anti-ThCr2Si2-type BiLa2O2, ruthenium dopant on a bismuth site (Ru(Bi)), 1 in 5
functional: HSE
density of states within about 0.4 eV of the Fermi level: 0.115 states/eV per atom
spin polarisation near the Fermi level: 35.84 %
net spin moment of the cell: 2.015 μB
largest spin moment on one atom: 2.580 μB